formula & system & method & remark & shortest interfacial F-Ge bond, adsorbate F to substrate Ge [angstrom] \\
\hline
atomic fluorine on hydrogen-terminated germanium (110) with one hydrogen per top-layer germanium atom & adsorbate density 0.74 nm^-2 & r2SCAN+rVV10 & at best metastable, as a reacted form is lower in r2SCAN+rVV10; a bond of the surface opens & 1.77 \\